{"formula": "BaSr₃O₄", "sg": "Cmmm", "case": "hole-type charge carriers", "xc": "r2SCAN + SOC", "S at carrier concentration 1e+18 cm⁻³ and T = 600 K [μV K⁻¹]": 801, "S at carrier concentration 1e+19 cm⁻³ and T = 600 K [μV K⁻¹]": 603, "S at carrier concentration 1e+20 cm⁻³ and T = 600 K [μV K⁻¹]": 407, "S at carrier concentration 1e+21 cm⁻³ and T = 600 K [μV K⁻¹]": 227}